Computed values

According to LAK on r2SCAN geometries, a Ga atom (bonded to 4 O; 3.94 Å from the defect) at an O vacancy holding one H (charge -1; as H on metal; the missing O was bonded to 3 Ga; nearest metals Ga at 1.7 Å, Ga at 1.7 Å, Ga at 1.7 Å, Ga at 3.5 Å and Ga at 3.7 Å) in amorphous In-Ga-Zn oxide (In:Ga:Zn = 1:4:1) (remark: such values missed their lab check; a learned potential made the glass; metals trap two of the electrons, and in HSE06 such forms are almost never as stable as charge +1; the sign means little, as η is near 1) has a C_Q(⁷¹Ga) of 14.7 MHz. According to ωB97X-D3(BJ), the transition state of the gas-phase protolysis SiCl(OH)3 + H2O → Si(OH)4 + HCl (singlet path) has a d(Si–Cl) of the breaking bond of 2.45 Å, a Si–Cl Mayer BO (bond being broken) of 0.62, a d(H–O) of the breaking bond of 0.99 Å, a H–O Mayer BO (bond being broken) of 0.86, a distance between the Si and O atoms of the bond being made of 1.84 Å and a Mayer bond order between the bond-forming Si and O atoms of 0.70. At the r2SCAN-D4//ωB97X-D3(BJ) level, the gas-phase dissociative ionization e⁻ + BMe2(OPh) → BMe2⁺ + OPh + 2 e⁻ (remark: not checked against measurements) shows a reaction threshold energy from thermochemistry at 0 K of 10.82 eV. According to DFT-r2SCAN, an O atom (bonded to 4 In; 2.93 Å from the defect) at an O vacancy holding one H (charge +1; as H on metal; the missing O was bonded to 4 In; nearest metals In at 2.2 Å, In at 2.3 Å, In at 2.3 Å, In at 2.4 Å and In at 3.6 Å) in amorphous indium gallium oxide with an atomic In:Ga ratio of 3:1 (remark: such values missed their lab check; a learned potential made the glass) has a ¹⁷O QCC (C_Q) of -3.24 MHz and an electric field gradient asymmetry parameter of 0.30. At the PBEsol on HSE06 geometries level, the vacancy-lithium pair (VO–LiZn) in wurtzite OZn [P63mc, no. 186] (charge 0, spin 1/2, about Cs symmetry, nucleus: Zn with 3 O at 1.94 to 1.95 Å, with the most spin, mean of 2 alike) (remark: this charge is never the stable one; the isotropic part lacks core polarization) shows a ⁶⁷Zn isotropic hyperfine interaction A_iso of 106 MHz and an axial component (A∥ − A_iso)/2 of the ⁶⁷Zn hyperfine tensor of 5.79 MHz. At the DFT-r2SCAN level, amorphous SnO2 with one added K atom (charge: +1, configurational average over supercells) (remark: a learned potential made the glass) shows a Bader charge of K in the initial state of the migration of 0.82 e, an initial-state total magnetic moment for migration of 0.0 μ_B, a distance from K to its nearest atom at the start of migration of 2.48 Å and a strain energy of the glass in the initial state of migration of 1.19 eV. According to DFT-PBEsol, NbAl3 [I4/mmm] (D022 structure, in tension along [111], other stresses relaxed) has a true axial stress σ_t under 1% tensile strain of 2.54 GPa, a true axial stress σ_t under 2.5% tensile strain of 6.06 GPa, a true axial stress σ_t under 5% tensile strain of 11.1 GPa, a true axial stress σ_t under 7.5% tensile strain of 15.3 GPa, a true axial stress σ_t under 10% tensile strain of 18.4 GPa and a true axial stress σ_t under 12.5% tensile strain of 20.6 GPa. At the r2SCAN+rVV10 level, P/Mo(100) (single adatom) (remark: not checked against measurements; the slab's magnetism may be an artefact) shows an adatom binding energy relative to the free atom (negative = bound) of -7.013 eV. At the DFT-r2SCAN level, N_O in the TiN(001)/m-HfO2(010)/TiN(001) stack with 3.7 excess O per nm² (4.3 angstrom from the electrode's outer atomic plane at interface no. 1, inside monoclinic HfO2, bonding partners 3 Hf, 9.4×10¹³ per square centimetre) (remark: one site in one model; not checked against measurements) shows an E^f at E_F of the metal electrode, vs. N2 and O2 molecules of 3.66 eV. According to r2SCAN+rVV10, a free-standing (111) slab of polar orthorhombic (Pca21) Hf0.5Zr0.5O2 with 5 cation layers (polar c axis, alternating Hf and Zr planes, 4 O adsorbed as peroxide on each surface per 45 Å² cell) (remark: not checked against measurements) has a fraction of the bulk polar displacement present at the slab centre, along the bulk polar direction of 72 %, a magnitude of the in-plane cation–anion polar displacement at the film center of 0.210 Å and an out-of-plane cation displacement relative to the anions at the slab centre (towards the positive face) of 0.057 Å. At the PBEsol on r2SCAN+rVV10 geometries level, a slab model of the tetragonal HfO2 (101) surface (P42/nmc, free-standing, 6 cation layers) (indexed on a 3.6 × 3.6 × 5.2 Å cell, with 2 H2O taken up on each face, doped with 2 La for Hf and 1 O vacancy per 45 Å² cell, dopants in the outermost cation layer at the face with the lower vacuum level before doping) (remark: not checked against measurements; includes the doped film's leaving its phase; includes a lasting rearrangement of the host; sensitive to the arrangement of H) shows a dopant-induced change in the vacuum energy difference across the slab (surface with higher E_vac before doping minus the opposite surface) of 2.25 eV. According to DFT-HSE06, near-interfacial N_i defect in an a-Al2O3/a-InGaZnO4 stack (1.1 Å into the amorphous InGaZnO4 from interface 1, bonded to 1 Ga + 2 O at charge +3, bonded to 1 Al + 1 Ga + 1 O + 1 Zn at charge -1) (remark: one site in one model; shallow levels aren't counted; a more oxidized form may be more stable) has a lowest-formation-energy charge state with the Fermi level at the valence band edge of amorphous InGaZnO4 of 3 e and a charge state of lowest formation energy at the conduction band minimum of amorphous InGaZnO4 of 0.00 e. According to r2SCAN+rVV10, a 4-atom Mn cluster on bare Si(100), with buckled dimers (p(2×2)) (lowest form found, unreacted with the surface) (remark: this method missed its lab check; an atom lies within the surface; may include a change of the surface itself; the intact adatom is only metastable; its magnetic state differs between methods; the flat form isn't level) has an energy required to detach a single atom from the cluster onto the bare surface as an isolated adatom of 0.23 eV. According to DFT-r2SCAN, a magnesium interstitial defect (Mg_i) in tetragonal ordered In0.5Al0.5P [P-4m2, no. 115] (remark: the guest may have taken a host atom's site) has a nearest-neighbour Mg–P distance, charge state 0 of 2.38 Å. At the r2SCAN+rVV10 level, a free-standing (110)-cut membrane of rutile-structured SnO2 (P42/mnm) comprising 4 cationic layers (2 adsorbed HF per face in a 2×1 cell (43 Å²)) (remark: not checked against measurements; sensitive to the arrangement of H; the k-mesh can miss a band edge) shows a bulk-referenced electron affinity (average of the two surfaces) of 6.75 eV. At the PBEsol on HSE06 geometries level, the fluorine-boron pair (F_i–B_Ga) in alpha-GaN (charge 0, spin 1/2, about Cs symmetry, nucleus: Ga with 4 N at 1.94 to 1.96 Å, 2.97 Å from the atom with the most spin, mean of 2 alike) shows a C_Q(⁶⁹Ga) of 6.38 MHz and a spin density integrated over the atom's Voronoi cell of 0.002 electrons.